Calculated properties

Q: What does DFT (PBEsol) give for Hf3O (R32)?
A: The DOS within ~0.4 eV of EF is 0.500 states/eV per atom.

Task: estimate the DFT (PBEsol) result for Ta4CoAl3 (Cm).
Answer: heat of formation -0.11 eV per atom

Q: What does DFT (r2SCAN) give for Pb4SSeTe2 (Imma) (+3% shear strain between [010] and [001])?
A: The hole conductivity effective mass (directional harmonic mean) is 0.134 m₀, the ΔE vs. the undeformed cell is 1.501 meV per atom and the τ is 0.511 GPa.

Task: estimate the DFT (r2SCAN) result for PdNi2AgIn2 (Cmmm).
Answer: heat of formation -0.07 eV per atom

Q: What does rev-vdW-DF2 give for GaP5 (Cc) (at a pressure of 6 GPa)?
A: The calculated energy band gap is 0.00 eV.

Task: estimate the DFT (PBEsol) result for ordered Ni3Al0.5Ga0.5Si2 (P6/mmm).
Answer: bulk modulus 175 GPa

Q: What does DFT (PBEsol) give for RuH3 (Pm-3m)?
A: The elastic constant C44 is 76.64 GPa, the ν (Hill average) is 0.297, the longitudinal sound velocity vl (polycrystalline) is 7.109 km s⁻¹, the transverse elastic wave velocity in the polycrystal is 3.821 km s⁻¹ and the elastic Debye temperature θD is 721.9 K.

Task: estimate the DFT (LDA) result for K2MnFCl4 (P4/mmm).
Answer: DOS within ~0.2 eV of EF 0.273 states/eV per atom, spin polarisation in the vicinity of the Fermi level 100 % and largest single-site spin moment (m_max) 3.317 μ_B

Q: What does DFT (LDA) give for Ni7Zn3 (C2/m) (spins ferromagnetic)?
A: The DOS within ~0.4 eV of EF is 1.150 states/eV per atom, the spin polarisation in the vicinity of the Fermi level is -17.12 % and the largest single-site spin moment (m_max) is 0.239 μ_B.

Task: estimate the DFT (LDA) result for Ga2Al4P3As3 (P3m1).
Answer: hole conductivity effective mass (directional harmonic mean) 0.305 m₀

Task: estimate the DFT (PBEsol) result for PbReF6 (R-3m).
Answer: average volume per atom 13.8 Å³/atom

Q: What does DFT (LDA) give for C18H8N4O2 (C2/m) (at 4 GPa) (remark: doubtful)?
A: The CBM effective mass is 1.03 m₀.

Q: What does DFT (PBEsol) give for K2TlAs (Amm2)?
A: The heat of formation is -0.28 eV per atom.

Task: estimate the hybrid DFT (HSE06) result for ordered Ca0.5Sr0.5TiO3 (I-42m) (at a pressure of 4 GPa).
Answer: calculated direct band gap 3.808 eV

Q: What does r2SCAN+rVV10 give for Pd3Ni3Ag2AuSn6 (R3)?
A: The DOS within ~0.4 eV of EF is 0.328 states/eV per atom.

Q: What does r2SCAN+D3(BJ) give for zirconium trisulfide (P2_1/m) (-2.25% uniaxial deformation along [001], cell otherwise fixed)?
A: The ΔE vs. the undeformed cell is 2.104 meV per atom and the σ_uniaxial (tensile > 0) is -1.416 GPa.

Task: estimate the MACE-MPA-0 (machine-learned potential) result for HgAlN3O6 (R3).
Answer: heat of formation -0.64 eV per atom

Q: What does DFT (r2SCAN) give for Pd4AuCuSn4 (Pm) (+3.6% uniaxial strain along [010]) (remark: doubtful)?
A: The ΔE vs. the undeformed cell is 7.322 meV per atom.

Task: estimate the PET-OMAD-S (machine-learned potential) result for Co3Ni3Ge2Si4 (Pm) (at a pressure of 4 GPa).
Answer: average volume per atom 11.3 Å³/atom

Task: estimate the r2SCAN+SOC result for K3Ag3SbAs (R3m) (at a pressure of 3 GPa).
Answer: average volume per atom 26.6 Å³/atom

Task: estimate the DFT (PBEsol) result for Mn6CoNi (P-6m2).
Answer: DOS within ~0.2 eV of EF 1.263 states/eV per atom, largest single-site spin moment (m_max) 0.004 μ_B and spin polarisation in the vicinity of the Fermi level 1.31 %

Task: estimate the DFT (LDA) result for Fe7Pd (I4/mmm).
Answer: heat of formation 0.10 eV per atom

Q: What does SevenNet-0 (machine-learned potential) give for SiGe2 (C222_1)?
A: The GH is 16.01 GPa, the Young's modulus E in the Hill approximation is 43.42 GPa, the ν (Hill average) is 0.356, the Vickers hardness (empirical model) is 2.418 GPa, the longitudinal sound velocity vl (polycrystalline) is 3.977 km s⁻¹ and the transverse elastic wave velocity in the polycrystal is 1.881 km s⁻¹.

Q: What does PBEsol+DMFT give for Co4PdFe (Pmm2)?
A: The maximum long-time d-shell magnetic moment in the paramagnetic phase is 2.290 μ_B and the largest instantaneous d-electron local moment is 2.632 μ_B.

Task: estimate the SevenNet-l3i5 (machine-learned potential) result for Hf2MnCdC (P4/mmm).
Answer: bulk modulus 126 GPa

Task: estimate the HSE06+BSE result for C8H6I4 (P-1).
Answer: ground-state direct-exciton binding energy 0.781 eV, E_opt (first bright exciton) 2.682 eV and refractive index n at 589 nm with electron-hole interaction 2.332

Task: estimate the hybrid DFT (HSE06) result for RuPd3Ni2Si3 (Amm2).
Answer: DOS within ~0.2 eV of EF 0.329 states/eV per atom, GH 57.97 GPa, Young's modulus E in the Hill approximation 159.1 GPa, ν (Hill average) 0.372, longitudinal sound velocity vl (polycrystalline) 5.651 km s⁻¹ and transverse elastic wave velocity in the polycrystal 2.549 km s⁻¹

Q: What does r2SCAN-L give for Mg3Pd4Sn2 (P-3m1)?
A: The average volume per atom is 17.3 Å³/atom.

Q: What does PBEsol+D3(BJ) give for ordered Sn0.5Si0.5O2 (P4_122) (remark: doubtful: it includes the strain energy of another functional's geometry)?
A: The energy difference ΔE with respect to the F-43m ordered configuration is 17.82 meV per atom.

Q: What does DFT (PBEsol) give for Sr2HfMoO6 (Fm-3m)?
A: The heat of formation is -2.96 eV per atom.

Task: estimate the rev-vdW-DF2 result for C3O2 (Cmce).
Answer: CBM effective mass 1.63 m₀

Task: estimate the MACE-MPA-0 (machine-learned potential) result for Mn2Fe5Co (P4mm).
Answer: lowest zone-center optical phonon frequency (negative if imaginary) 102.4 cm^-1